First-principles data

germanium dioxide (space group I4̄3m) by DFT (r2SCAN) -> net spin moment 0.00 Bohr magnetons per atom
GaAlSb2 (space group R3m) by DFT (r2SCAN) -> heat of formation -0.25 eV/atom
ScGaO₃ (space group Pna2₁) by r2SCAN, of the electrons alone, at long wavelengths -> birefringence Δn 0.050, refractive index n 2.000
ErGeH (space group Cmcm) by r2SCAN+rVV10 (remark: 4f moments left out) -> net spin moment 0.00 Bohr magnetons per atom